Calculated properties

According to r2SCAN, He<sub>i</sub> migration in iridium (Fm-3m) (highest saddle point along the three-dimensional migration path, He with 2 Ir in its first coordination shell) has a lower vibrational energy ħω of He perpendicular to the migration path (host atoms fixed) of 56 meV and an upper local-mode energy ħω_⊥ of helium transverse to the path (frozen host) of 141 meV.